Computed values

According to B1WC, S6SeTeZn8 in Pm (remark: doubtful: it includes the strain energy of another functional's geometry) has a mixing energy relative to Zn4S3Te and Zn4S3Se in the R3m structure of 1.393 meV per atom.